DFT results

- attack of H2O2 on the oxidized tantalum nitride surface model TaO(OH)2-NHTaO(OH)2 in water that cleaves Ta–N and leaves O–O intact, microsolvated by 3 extra waters, 1 mol/L etchant, metal binds the entering ligand first: ωB97M-V/SMD//B3LYP-D4 (remark: this method missed its lab check; the change with temperature is unreliable; the metal has fewer neighbors than in many solids, so may react far more easily than its film; the metal may hold too few waters; ωB97M-V's barriers on metals are below measured ones; forms with a further bridge, which can be much lower, were left out) ΔG‡(80 °C, largest rise from reactants or any earlier minimum) 43.8 kJ/mol, log10 of the per-bond transition state theory rate in s⁻¹ at 80 °C in 1 M etchant 6.4
- hydrolytic cleavage of the Ge–O bond in a Ge(OH)3-OSiH3 cluster representing the oxide of SiGe in water, extra explicit H2O: 4, medium: pure water, mechanism: associative: ωB97M-V/SMD//B3LYP-D4 (remark: this method missed its lab check; the change with temperature is unreliable) ΔG‡(80 °C, largest rise from reactants or any earlier minimum) 66.2 kJ/mol, common logarithm of the transition-state theory (TST) rate per bond per second in pure water at 80 °C 3.1, ΔG‡(160 °C, largest rise from reactants or any earlier minimum) 85.8 kJ/mol, common logarithm of the transition-state theory (TST) rate per bond per second in pure water at 160 °C 2.6
- H2SO4-mediated W–O bond scission in the WO3 model cluster WO2(OH)-OWO2OH in water, microsolvated by 3 additional H2O, c(preassociated etchant) = 1 mol/L, entering ligand first adds to the metal center: ωB97M-V/SMD//B3LYP-D4 (remark: this method missed its lab check; the change with temperature is unreliable; the metal has fewer neighbors than in many solids, so may react far more easily than its film; the metal may hold too few waters; ωB97M-V's barriers on metals are below measured ones; forms with a further bridge, which can be much lower, were left out) ΔG‡(80 °C, largest rise from reactants or any earlier minimum) 36.7 kJ/mol, base-10 logarithm of the per-bond Eyring rate in s⁻¹ at 80 °C and a pre-associated etchant concentration of 1 mol L⁻¹ 7.4, ΔG‡(160 °C, largest rise from reactants or any earlier minimum) 37.3 kJ/mol, base-10 logarithm of the per-bond Eyring rate in s⁻¹ at 160 °C and a pre-associated etchant concentration of 1 mol L⁻¹ 8.5
- the aqueous cleavage of the Ge-Ge bond of GeH2(OH)-GeH3 (a cluster model of germanium) by HF2⁻ with NH4⁺, 3 further explicit waters, etchant at 1 mol/L, its parts already together, direct path with no adduct: ωB97M-V/SMD//B3LYP-D4 (remark: this method missed its lab check; the change with temperature is unreliable; ωB97M-V's barriers for Ge and SiGe are far above those from measured etch rates) ΔG‡(80 °C, largest rise from reactants or any earlier minimum) 141.3 kJ/mol, base-10 logarithm of the per-bond Eyring rate in s⁻¹ at 80 °C and a pre-associated etchant concentration of 1 mol L⁻¹ -8.0